Al6Te2Se3S (P3m1), +1% biaxial strain parallel to (0001); r2SCAN+D3(BJ); mean atomic volume 26.7 A^3/atom
ZrNbVN3 (Imm2), -0.8% biaxial strain parallel to (001); MACE-MPA-0 (machine-learned potential); mean atomic volume 10.7 A^3/atom